Computed values

| Compound | Symmetry | Functional | Result |
|---|---|---|---|
| Ba4Pb2Bi5 | P2/m, #10 | r²SCAN | avg. distance from Pb to its 3 NNs 3.106 angstrom |
| SnPbHgO2Cl2 | Cm, #8 | r²SCAN | avg. distance from Pb to its 3 NNs 2.450 angstrom; avg. distance from Sn to its 3 NNs 2.252 angstrom |